Computed values

We ran self-consistent phonons (a learned potential corrected by r²SCAN, on DFT's structure as the potential relaxed it when warm) on Mg3BaSi4O12 (C2, no. 5) (temperature: 300) and found that its lowest static phonon frequency in the supercell at 300 K (SCPH, r2SCAN-corrected potential) is 44 1/cm, its SCPH static frequency of the lowest cell-doubling phonon at 300 K with an r2SCAN-corrected MLIP is 44 1/cm, its static SCPH frequency of the lowest zone-center optical mode at 300 K using an r2SCAN-corrected MLIP is 45 1/cm, its lowest optical phonon frequency at q = 0 in the static limit, if the mode is polar, at 300 K from SCPH with a machine-learned potential corrected to r2SCAN is 45 1/cm, its anharmonicity measure σ including zero-point motion at 300 K from SCPH with an r2SCAN-corrected potential is 0.20 and its SCPH atomic volume at 300 K using an r2SCAN-corrected potential is 11.66 Å³ per atom.